formula  symmetry  theory  spin moment of manganese [μ_B]  measured
MnSO4  Cmcm  r²SCAN  4.20  ordered moment 4.8 μB (orthorhombic, for Mn, 4.2 K)